{"formula": "trigonal FeCoNi", "sg": "#156", "case": "uniaxial [0001] strain of +2%", "xc": "r²SCAN+rVV10", "calculated band gap [eV]": 0.0}
{"formula": "trigonal BaSr2MgGe2O8", "sg": "#164", "case": "under biaxial strain of -3% in the (0001) plane", "xc": "r²SCANh", "calculated band gap [eV]": 5.5}
{"formula": "AgBiCl4", "case": "nanosheet, at the lattice parameters of NaBiCl4", "xc": "HSE06@PBE", "calculated band gap [eV]": 3.1}
{"formula": "2H-SiC", "sg": "P63mc", "case": "+1.5% biaxial strain in the (0001) plane, other dimensions held", "xc": "GW (G0W0 from LDA)", "calculated band gap [eV]": 3.3, "measured": "unstrained SiC (2H, P63mc): band gap 3.2 eV"}
{"formula": "trigonal Li2SnF6", "sg": "#162", "case": "uniaxial [11-20] strain of +1%", "xc": "GGA-PBE", "calculated band gap [eV]": 5.0}
{"formula": "rhombohedral MgCoO3", "sg": "#148", "xc": "GGA-PBE", "calculated band gap [eV]": 0.0}
{"formula": "CdZnO2", "sg": "R3m", "case": "-1% biaxial strain in the (11-20) plane", "xc": "GGA-PBE", "calculated band gap [eV]": 0.0}
{"formula": "orthorhombic NaTaO3", "sg": "#62", "case": "uniaxial [001] strain of +1%", "xc": "HSE06@PBE", "calculated band gap [eV]": 4.4, "measured": "unstrained NaTaO3 (orthorhombic perovskite, Pnma): band gap 4.0 eV"}